Formula	Space group	Method	Compression modulus [GPa]
Ba₂H₂S	#139	GGA-PBEsol	41
CuSbSnTe	#160	PET-MAD-S 1.6 (machine-learned potential)	47
Sc2AlN3	P2/m	GGA-PBEsol	221
As₆Ga₅In	#156	MACE-MPA-0+D3(BJ) (machine-learned potential)	68
NaLiNb2S4	P-3m1	GGA-PBEsol	87
Ag₈Re	#139	GGA-PBEsol	132
AlB₃Ga₂N₂P₄	#8	r²SCAN	143
Hf₂IrRu₃Y₂	#107	GGA-PBEsol	168
ZrV5	Cmmm	PET-OMat-S (machine-learned potential)	137
GeMgV	#129	GGA-PBEsol	97
AgLaNiZn	#160	HSE	72
Co₂Ni₈PdPt	#12	PET-OMat-S (machine-learned potential)	185
Hf₂Rh₃Y	#123	PET-OMat-S (machine-learned potential)	138
RbNaH2I4	I222	HSE	7
In₂LaMgZn	#119	PET-MAD-S 1.6 (machine-learned potential)	62
Be2Zn3S3Te2	R3m	PET-MAD-S 1.6 (machine-learned potential)	64